Calculated properties

amorphous gallium zinc oxide with an atomic Ga:Zn ratio of 2:1, O atom (bonded to 2 Ga and 1 Zn; 3.98 Å from the defect) at an O vacancy holding two H (charge 0; as two H on metals; the missing O was bonded to 2 Ga and 1 Zn; nearest metals Ga at 1.7 Å, Zn at 1.8 Å, Ga at 2.1 Å, Ga at 3.0 Å and Ga at 3.3 Å) by LAK on r2SCAN geometries (remark: such values missed their lab check; a learned potential made the glass) -> oxygen-17 quadrupolar coupling C_Q 5.29 MHz
attack of aqueous F⁻, accompanied by NH4⁺, on SiGe (modeled by the Ge(SiH3)2(OH)-SiH3 cluster) with rupture of the Ge–Si bond, direct mechanism with no adduct intermediate, 3 additional explicit waters, preformed etchant complex at 1 mol/L by PBE0-D3(BJ)/SMD//B3LYP-D4 (remark: this method missed its lab check; rough, as its top isn't a saddle; ωB97M-V's barriers for Ge and SiGe are far above those from measured etch rates) -> Gibbs energy of activation at 25 °C taken as the largest increase from the reactants or any preceding minimum 148.6 kJ/mol, log10 of the pseudo-first-order Eyring rate constant per bond in s⁻¹ at 25 °C and 1 mol/L preassociated etchant -13.2
monatomic hydrogen adsorbed on the (10-15) facet of Ru after adsorption of ethyl-Cp groups to an areal density of 1.8 nm⁻², slab area 1.69 × 10⁻¹⁴ cm² per cell by RPBE//rev-vdW-DF2 (remark: the same calculation in rev-vdW-DF2 missed its lab check on clean surfaces; the clean surface's cell may differ in width) -> adsorption energy penalty vs. the clean surface (positive = weaker binding) 0.02 eV
surface step MoOCl4* + Si* → MoOCl3* + SiCl* on an Mo(321) slab carrying 5.4 preadsorbed Si atoms per nm², slab area 1.11 × 10⁻¹⁴ cm² per cell by r2SCAN+rVV10//rev-vdW-DF2 (remark: the same calculation in rev-vdW-DF2 missed its lab check on clean surfaces' barriers; only an estimate, as no saddle converged; the clean surface's value is doubtful) -> change in apparent activation energy relative to the clean surface, both measured from the gas phase 3.73 eV
amorphous gallium zinc oxide with an atomic Ga:Zn ratio of 1:1, Zn atom (with a share of the trapped electrons; neighbours O at 1.89 and 2.01 Å; nearest metal Ga at 2.32 Å; 2.31 Å from the defect) at interstitial H (charge -1; as a hydroxyl; nearest metals Zn at 2.3 Å, Zn at 2.4 Å, Ga at 2.6 Å, Zn at 2.9 Å and Ga at 2.9 Å) by LAK on r2SCAN geometries (remark: such values missed their lab check; a learned potential made the glass; metals trap two of the electrons; includes a lasting rearrangement of the glass) -> ⁶⁷Zn NMR quadrupolar coupling parameter C_Q 47.8 MHz, asymmetry ηQ of the quadrupole coupling tensor 0.66
amorphous indium zinc oxide with an atomic In:Zn ratio of 5:1, O atom (bonded to 4 In; 3.18 Å from the defect) at an O vacancy (charge +2; the missing O was bonded to 1 In and 2 Zn; nearest metals In at 2.2 Å, Zn at 2.3 Å, Zn at 2.5 Å, In at 3.2 Å and In at 3.7 Å) by r²SCAN (remark: not checked against measurements; a learned potential made the glass; without the cell's charged background, about 0.2 eV higher per unit of positive charge; with the core hole its sign may differ) -> O 1s XPS binding energy shift (initial-state approximation) referenced to the mean of all O sites in the defect-free film 0.50 eV, initial-state ΔBE(O 1s) vs. the same atom without the defect 0.18 eV
wurtzite aluminium nitride, O_N-Ge_Al complex, charge +1, spin 1/2, about Cs symmetry, nucleus: Al with 4 N at 1.87 to 1.90 Å, 6.31 Å from the atom with the most spin, mean of 2 alike by HSE (remark: this charge is never the stable one) -> quadrupole coupling constant CQ(²⁷Al) 2.05 MHz, asymmetry of the EFG tensor 0.10, spin density integrated over the atom's Voronoi cell 0.002 electrons
theta-aluminium oxide, point defect Mg_Al, at the Al site with 6 O neighbors (average distance 1.93 Å), spin moment 2 μB in the +1 charge state and 1 μB in the 0 charge state by HSE06 + one-dimensional multiphonon theory (remark: the carrier changes its orbital on the way; from an extrapolated curve; such values missed their lab check badly, and real capture can be far faster) -> direct multiphonon hole capture cross-section at 300 K, charge state 0 1.7e-16 cm², direct multiphonon hole capture cross-section at 150 K, charge state 0 6.4e-17 cm², direct multiphonon hole capture cross-section at 450 K, charge state 0 4.3e-16 cm², Cp (300 K, direct multiphonon capture, defect charge q = 0 before capture) 7.7e-10 cm³/s, Ea(σp) near 300 K, q = 0 before capture 0.06 eV
heterobilayer of PtSSe over SnS2, stacked AbC CaB, with atomic planes Se, Pt, S from the bottom up in the upper layer, stacking sequence read from the bottom up, capital letters denote anions, lattice-matched by strain by HSE06-D3(BJ) on r2SCAN+rVV10 geometries (remark: not checked against measurements) -> electrostatic potential of the top vacuum region relative to the bottom one -813.5 mV
Si(100)-(2×1), with one F on each dimer atom, C atom (in C9H17N2Zr; bonded to H, 2 C and Zr; one of 5 alike) of reacted ZrCp(NMe2)3 (split into C9H17FN2Zr (with F from the slab, on F) and C2H6N (on Si)), coverage 0.85 per nm² by r2SCAN on r2SCAN+rVV10 geometries (remark: other products may be lower) -> Bader effective charge of carbon in the ground state -0.31 e, Bader charge of C with the core hole (hole charge included) -1.30 e, Bader electrons gained by the adsorbate upon core-hole creation (overestimates the charge transfer) 0.11, range of initial-state C 1s core-level shifts among like atoms (max − min) 0.08 eV
YAG (Y3Al5O12) [Ia-3d], Cr on Al's site, on the 16a site with 6 O neighbours at a mean 1.92 Å by G₀W₀@r2SCAN + r2SCAN relaxation energies (remark: less sure for a partly filled d or f shell; a charge may not be stable; an unsure finite-size correction; the carriers may be the host's own; the host's gap may be too narrow; a doubtful quasiparticle; not converged with the cell's size; not checked against measurements) -> transition level ε(+3/+2) measured from the VBM 0.30 eV
F-43m phase of AlAs with Te-for-As substitution at 6.25% of the As positions (doping level 1.4×10²¹ cm⁻³), neutral dopants in a periodic supercell, undoped r2SCAN lattice parameters, without SOC by LAK on r2SCAN geometries (remark: not checked against measurements) -> rigid-band EF − E_CBM of the pure host at equal electron concentration 0.445 eV, rigid-band density of states at the Fermi level of the undoped host at the same electron concentration 5.6e+21 per eV per cm³
monoclinic HfO2 of space group P21/c doped with La at a 6.25% cation-site fraction and H at a 3.12% anion-site fraction, relaxed lattice parameters and positions (zero stress), one Hf30La2O62H2 SQS, no configurational averaging by HSE (remark: not checked against measurements) -> shortest lattice parameter of the pseudocubic cell 5.158 Å, intermediate pseudocubic lattice constant 5.205 Å, longest pseudocubic lattice parameter 5.321 Å
Re (rhenium) [P63/mmc], (11-20) facet, surface relaxed with 1×1 periodicity, 16.5 Å slab terminated at a 1.38 Å interplanar gap, Re lying 1.15 Å inward of the highest surface atom by r²SCAN (remark: in r2SCAN the structure is unstable, or nearly so, even before it's strained) -> outward displacement from the ideal bulk position 0.08 Å, magnitude of the lateral shift from the unrelaxed bulk position 0.03 Å, QTAIM atomic charge 0.00 e, nearest-neighbor Re-Re distance 2.523 Å
(101) surface of α-cristobalite SiO2 with 4.9 Q³ silanols per nm², reaction O-GaMe2* + iPrOH → O-GaMe(OiPr)* + CH4 (co-reactant's ligand exchange; following O-H* + GaMe3 → O-GaMe2* + CH4; the grafted Ga is bonded to one O and one OH of the surface), simulation box cross-sectional area: 1.63 nm2 by transition-state theory on HSE06-D3(BJ)//r2SCAN+rVV10 with a ωB97M-V cluster correction (remark: r2SCAN+rVV10 missed its lab check on barriers) -> decadic logarithm of the unimolecular rate constant (s⁻¹) for reaction of the adsorbed complex at 100 °C -3.5, decadic logarithm of the unimolecular rate constant (s⁻¹) for reaction of the adsorbed complex at 200 °C 0.0, decadic logarithm of the unimolecular rate constant (s⁻¹) for reaction of the adsorbed complex at 300 °C 2.3, decadic logarithm of the unimolecular rate constant (s⁻¹) for reaction of the adsorbed complex at 400 °C 3.9
reaction RuCl4* + AlH2* → AlH2Cl* + RuCl3* on the Al/Ru-terminated RuAl(110) surface by rev-vdW-DF2 (remark: this method missed its lab check; further bonds break past the saddle) -> Ea relative to separately adsorbed reactants 0.81 eV
amorphous Ga-Zn oxide (Ga:Zn = 1:5), Zn atom (bonded to 4 O; 3.41 Å from the defect) at an O vacancy (charge 0; the missing O was bonded to 1 Ga and 3 Zn; nearest metals Zn at 1.4 Å, Zn at 1.8 Å, Zn at 1.9 Å, Ga at 3.0 Å and Zn at 3.4 Å) by LAK on r2SCAN geometries (remark: such values missed their lab check; a learned potential made the glass; includes a lasting rearrangement of the glass) -> ⁶⁷Zn NMR quadrupolar coupling parameter C_Q 31.7 MHz
amorphous In-Ga-Zn-O (In:Ga:Zn = 10:1:1), H atom (of a hydroxyl; nearest O at 0.970 and 2.13 Å; its O has In at 2.16 Å (which has 6 O), In at 2.22 Å (5 O), In at 2.46 Å (6 O)) at interstitial H (charge +1; as a hydroxyl; nearest metals In at 2.5 Å, In at 2.6 Å, In at 2.6 Å, In at 2.8 Å and In at 3.1 Å) by r²SCAN (remark: such values missed their lab check, which had only other elements; a learned potential made the glass; includes a lasting rearrangement of the glass) -> nuclear quadrupole coupling constant C_Q of ²H 0.284 MHz, asymmetry ηQ of the quadrupole coupling tensor 0.04
CHCCCH adsorbed on Ir(100) by detailed balance with unit sticking on RPBE//rev-vdW-DF2 (remark: the same calculation in rev-vdW-DF2 missed its lab check on binding energies) -> desorption rate constant at 200 °C, log10(k/s⁻¹) -22.9, desorption rate constant at 300 °C, log10(k/s⁻¹) -15.7, desorption rate constant at 400 °C, log10(k/s⁻¹) -10.6
bare InP(110), reaction As (adatom) + P (top layer) → As (top layer) + P (adatom) (an adatom's exchange into the top layer), slab model with a 1.47 nm² lateral cell by r2SCAN+rVV10 (remark: not checked against measurements) -> energy of the products relative to the reactants 0.13 eV
gas-phase reactant complex of AlH(CH3)2 + (CH3)2NNH2 -> AlH(CH3N(CH3)NH)(CH3) + CH4 (protolysis), spin multiplicity 1 by ωB97X-D3(BJ) -> H-C bond distance (bond that forms during the reaction) 2.90 Å, Mayer bond order (MBO) of the H–C bond created during the reaction 0.00
oxidation of the Ge–H bond in the SiGe cluster model Ge(GeH3)(SiH3)2–H by HO2⁻ in water, concerted oxidation with 3 additional explicit waters, etchant concentration 1 mol L⁻¹ by ωB97M-V/SMD//B3LYP-D4 (remark: this method missed its lab check; probably too high, as this functional overestimates saddles with a long O-O bond; ωB97M-V's barriers for Ge and SiGe are far above those from measured etch rates) -> ΔE‡_elec(gas) contribution to ΔG‡ (25 °C) 64.3 kJ/mol, ΔΔG‡_solv (continuum model, 25 °C) 19.9 kJ/mol, ΔZPE‡ at 25 °C -3.9 kJ/mol, thermal enthalpy contribution to ΔG‡ at 25 °C 2.8 kJ/mol, entropy correction (-TΔS) to the Gibbs activation energy at 25 °C 47.1 kJ/mol
solid-state Pb(C4H10NS)2 (C4H10NS ≡ CN(C)CC[S-] in SMILES), molecular P212121 phase with a 4-formula-unit primitive cell by rev-vdW-DF2 (remark: this method missed its lab check on differences between like compounds; this functional's sublimation energies depend on the pseudopotentials) -> vibrationless sublimation energy Δ_subE at 0 K 128.7 kJ/mol, heat of sublimation at 298 K 125.1 kJ/mol, E(unrelaxed isolated molecule) − E(crystal per molecule) 136.3 kJ/mol, energy of the gas-phase optimised molecule relative to the isolated molecule in its crystal conformation -7.5 kJ/mol
polar orthorhombic (Pca21) HfO2 with Ca on 6.25% of the cation sites and Ta on 12.5% of the cation sites, stress-free, one quasi-random Hf26Ta4Ca2O64 cell by r2SCAN+rVV10 -> average Bader charge of Ta 3.04 e, average Bader charge of Hf 2.73 e, average Bader charge of Ca 1.58 e, average Bader charge of O -1.35 e